Crystal, Symmetry, System, Method, V/N [Å3/atom]
Nb4Se3S3, Pm, 1 + 1 superlattice, GFN1-xTB (tight binding), 17.3
Al1 Ga1 Zn2, C2/m, -, DFT-PBEsol, 15.4
Cr1 Nb5, Cmmm, -, MACE-MPA-0 (machine-learned potential), 17.1
Ta4CoNi, Cmme, 1 + 1 superlattice, DFT-r2SCAN, 15.4
TiNb, P-6m2, 1 + 1 superlattice, PET-MAD-S 1.6 (machine-learned potential), 18.1
Al2 As1 P1 Rb2, P2/c, "(2,2) superlattice", DFT-HSE06, 27.0
CsRbZn2P2, P-3m1, -, DFT-PBEsol, 26.3
N2 Sc1 Y1, P4/mmm, "(1,1) superlattice", WC, 12.9